DFT results

gas-phase dissociative attachment (e + As(NH2) → NH2 + As⁻)
functional: PBE0-D3(BJ)//ωB97X-D3(BJ)
remark: not checked against measurements; a ground state's spin is unsure
thermochemical threshold energy at 0 K: 1.85 eV

gas-phase negative ion formation via e⁻ + YI2(OH) → YI(OH)⁻ + I
functional: B2GP-PLYP-D3(BJ)//ωB97X-D3(BJ)
remark: not checked against measurements
thermochemical threshold energy at 0 K: 2.74 eV

gas-phase negative ion formation via e⁻ + SnHCl2 → SnCl2⁻ + H
functional: CCSD(T)//ωB97X-D3(BJ)
remark: not checked against measurements
thermochemical threshold energy at 0 K: -0.58 eV

ion-pair channel e⁻ + SnO(OH)2(g) → SnO(OH)⁺(g, rearranged) + OH⁻(g) + e⁻
functional: r2SCAN-D4//ωB97X-D3(BJ)
remark: not checked against measurements
thermochemical threshold energy at 0 K: 10.16 eV

the gas-phase dissociative electron attachment e⁻ + IrO2Cl2 → IrO2Cl⁻ + Cl
functional: PBE0-D3(BJ)//ωB97X-D3(BJ)
remark: not checked against measurements
thermochemical threshold energy at 0 K: -1.16 eV

dissociation of an isolated CH2Br2 molecule into CHBr2 and H⁻ upon capture of a free electron
functional: B2GP-PLYP-D3(BJ)//ωB97X-D3(BJ)
remark: not checked against measurements
thermochemical threshold energy at 0 K: 3.53 eV

electron-impact cracking of TaHCl2 gas to TaHCl⁺ + Cl + 2e⁻
functional: CCSD(T)//ωB97X-D3(BJ)
remark: not checked against measurements
thermochemical threshold energy at 0 K: 12.75 eV

the gas-phase dissociative electron attachment e⁻ + CrO2F2 → CrO2F⁻ + F
functional: PBE0-D3(BJ)//ωB97X-D3(BJ)
remark: not checked against measurements; the double hybrid and the other functionals disagree
thermochemical threshold energy at 0 K: 0.92 eV

gas-phase ion-pair formation e⁻ + Mg(EtCp)2 → Mg(EtCp)⁺ + EtCp⁻ + e⁻
functional: r2SCAN-D4//ωB97X-D3(BJ)
remark: not checked against measurements
thermochemical threshold energy at 0 K: 8.10 eV

the gas-phase ion-pair formation e⁻ + allyl → CH2=C=CH2⁺ + H⁻ + e⁻, parent molecule: allyl radical
functional: B2GP-PLYP-D3(BJ)//ωB97X-D3(BJ)
remark: not checked against measurements
thermochemical threshold energy at 0 K: 11.37 eV

the gas-phase dissociative ionization e⁻ + CHF2CF2CHF2 → CHF2CFCHF2 + F⁺ + 2 e⁻, parent molecule: 1,1,2,2,3,3-hexafluoropropane
functional: B2GP-PLYP-D3(BJ)//ωB97X-D3(BJ)
remark: this method's mean absolute error is over its lab check's limit
thermochemical threshold energy at 0 K: 22.29 eV

the gas-phase dissociative electron attachment e⁻ + AlCl3(CO) → AlCl2(CO) + Cl⁻
functional: B2GP-PLYP-D3(BJ)//ωB97X-D3(BJ)
remark: not checked against measurements
thermochemical threshold energy at 0 K: 1.53 eV

gas-phase negative ion formation via e⁻ + WH4 → WH3⁻ + H
functional: CCSD(T)//ωB97X-D3(BJ)
remark: not checked against measurements
thermochemical threshold energy at 0 K: 1.96 eV

electron-impact polar dissociation of CdO gas to O⁻ + Cd⁺
functional: B2GP-PLYP-D3(BJ)//ωB97X-D3(BJ)
remark: not checked against measurements; the neutral has a lower form
thermochemical threshold energy at 0 K: 8.10 eV

gas-phase negative ion formation via e⁻ + GeCl(NH2)3 → Ge(NH2)3⁻ + Cl
functional: PBE0-D3(BJ)//ωB97X-D3(BJ)
remark: not checked against measurements
thermochemical threshold energy at 0 K: 2.82 eV

electron-impact cracking of AlH(NH2) gas to Al(NH2)⁺ + H + 2e⁻
functional: ωB97M-V//ωB97X-D3(BJ)
remark: not checked against measurements
thermochemical threshold energy at 0 K: 10.09 eV